Calculated properties

## Sr2ZnH6 [P-3m1]
r²SCAN results
electron band mass: 0.38 m_e

## LaNiCu2Ga [Imm2]
r²SCAN results
plasma energy: 5.04 eV
root mean square (RMS) electron velocity on the Fermi surface: 5.72 ×10⁵ m/s
product of resistivity and mean free path: 11.5 ×10⁻¹⁶ Ω m²
lowest Drude plasma frequency: 3.19 eV
largest intraband plasma frequency: 5.82 eV
ρ_0λ along the best axis: 8.74 ×10⁻¹⁶ Ω m²

## C4H10Al3FNO13P3 [P-1, no. 2]
HSE results
calculated lowest direct bandgap: 6.78 eV
calculated band-gap energy (incl. SOC): 6.77 eV

## Na2Si3P3 [C2/m, no. 12]
r²SCAN results
minimum silicon–phosphorus bond distance d_min: 2.24 Å
minimum sodium–phosphorus bond distance d_min: 2.98 Å

## strontium platinum germanide (SrPt3Ge2) [P6/mmm, no. 191]
r²SCAN results
Pt 5d orbital occupancy per atom: 9.0
normalized first moment of the occupied Pt 5d projected density of states about E_F: -3.91 eV
Ge 4s orbital occupancy per atom: 1.5
normalized first moment of the occupied Ge 4s projected density of states about E_F: -9.71 eV
Ge 4p orbital occupancy per atom: 2.9
normalized first moment of the occupied Ge 4p projected density of states about E_F: -4.54 eV

## Cs-Pd-Pb compound Cs3PdPb4 [Pmmn, no. 59]
r²SCAN results
electronic density of states N(E_F) with SO coupling: 0.40 per eV per atom

## barium niobium oxide (BaNb5O13) [Pbcm, no. 57]
r²SCAN results
total magnetic moment per atom: 0.1 μB/atom

## RbHgNpTe3 [Cmcm]
HSE results
calculated lowest direct bandgap: 1.21 eV